Task: estimate the r²SCAN-L result for AlSc$_{4}$YN$_{6}$ [#164] (remark: doubtful: the gap is so narrow that the bands may be inverted).
Answer: m$_{e}$* 0.27 m0

Q: What does r²SCAN+rVV10 give for Hf2InS [R3m] (on the lattice of Ti2InS)?
A: The N(E) within ~0.2 eV of E$_{F}$ is 0.392 states/eV per atom and the average band velocity magnitude at E$_{F}$ is 5.080 10⁵ m/s.

Task: estimate the DFT-r2SCAN result for BeCd$_{3}$N$_{2}$O [#123].
Answer: volume per atom 13.0 Å3/atom

Task: estimate the revTPSS result for AgV [#129] (on the lattice of TiAg).
Answer: net magnetic moment μ 0.50 μB/atom

Task: estimate the DFT-HSE06 result for MgGeN2 [R3m] (remark: doubtful).
Answer: directional harmonic mean hole mass ⟨1/m$_{h}$*⟩⁻¹ 0.714 m0

Q: What does DFT (LDA) give for Al2Tl2SSe3 [P3m1] (remark: without LO-TO splitting)?
A: The highest phonon wavenumber at q = 0 (without LO–TO splitting) is 389 cm⁻¹.

Task: estimate the DFT (LDA) result for HfTi2C [Cmmm].
Answer: volume per atom 14.7 Å3/atom

Q: What does PET-OMat-S (machine-learned potential) give for Hg7S4Te3 [R3m] (remark: without LO-TO splitting)?
A: The highest phonon wavenumber at q = 0 (without LO–TO splitting) is 256 cm⁻¹.

Q: What does DFT (LDA) give for C54 TiGe$_{2}$ (+0.5% biaxial strain in the (001) plane) (remark: without LO-TO splitting)?
A: The highest phonon wavenumber at q = 0 (without LO–TO splitting) is 322 cm⁻¹.

Q: What does DFT-PBEsol give for NbTiGe$_{4}$ [#22]?
A: The volume per atom is 15.7 Å3/atom.

Task: estimate the DFT-HSE06 result for GaInSc$_{2}$N$_{4}$ [#6].
Answer: minimum optical phonon frequency ω$_{min}$ at the Γ point (imaginary modes negative) 111.1 cm⁻¹

Q: What does DFT-PBEsol give for ScZrLa$_{2}$Ge$_{2}$ [#71] (at 4 GPa) (remark: without LO-TO splitting)?
A: The highest phonon wavenumber at q = 0 (without LO–TO splitting) is 257 cm⁻¹.